Ba2Au6Ge3 [P-62m] by SG4 → theoretical band gap 0.00 eV
Co2Pd2Ni3 [R3m] by BEEF-vdW → density of states within about 0.4 eV of the Fermi level 1.321 states/eV per atom, spin polarisation near the Fermi level -65.87 %, largest spin moment on one atom 1.854 μB
Mg2Zn3S3Te2 [R3m], (11-20) surface, 6.1 Å film by DFT-r2SCAN → ionization energy 5.84 eV
Na$_2$CdSiSe$_4$ [I$\bar{4}$], substitutional vanadium impurity at the Si site, 1 in 4 by DFT-HSE06 → lattice constant a 6.568 Å, lattice constant c 10.57 Å, mean distance from the doped site to its 4 nearest neighbours 2.333 Å, change in volume per atom 1.017 %